{"formula": "C3TaZr2", "sg": "I4/mmm", "case": "As at infinite dilution", "xc": "DFT (r2SCAN)", "heat of solution of As on C's site [eV]": 0.90, "heat of solution of As on C's site at saturation [eV]": 2.52, "change of volume by one atom of As on C's site [Å³]": 13.5}
{"formula": "titanium aluminum carbide 312 (Ti3AlC2)", "sg": "P63/mmc", "case": "As at infinite dilution", "xc": "DFT (r2SCAN)", "heat of solution of As on C's site [eV]": 0.68, "heat of solution of As on C's site at saturation [eV]": 2.70, "change of volume by one atom of As on C's site [Å³]": 13.8}
{"formula": "Ti2Mo2C3", "sg": "C2/m", "case": "dilute As solute", "xc": "DFT (r2SCAN)", "heat of solution of As on C's site [eV]": 2.53, "heat of solution of As on C's site at saturation [eV]": 3.34, "change of volume by one atom of As on C's site [Å³]": 13.8}
{"formula": "rock-salt TaC", "sg": "Fm-3m", "case": "dilute As solute", "xc": "DFT (r2SCAN)", "heat of solution of As on C's site [eV]": 3.37, "heat of solution of As on C's site at saturation [eV]": 3.67, "change of volume by one atom of As on C's site [Å³]": 13.3}
{"formula": "C2TaTi", "sg": "R-3m", "case": "As at infinite dilution", "xc": "DFT (r2SCAN)", "heat of solution of As on C's site [eV]": 2.35, "heat of solution of As on C's site at saturation [eV]": 3.15, "change of volume by one atom of As on C's site [Å³]": 12.8}